Computed values

crystal & space group & system & theory & volume per atom [A^3/atom] \\
\hline
CoS2Sb6 & P-62m & - & PET-OMat-S (machine-learned potential) & 23.9 \\
Al6PAs2Sb3 & P3m1 & +1.5% biaxial strain in the (0001) plane & LDA & 25.7 \\